compound	symmetry	theory	harmonic mean of the directional hole effective masses [m_0]
Ga4InP4As	R3m, No. 160	SG4	0.172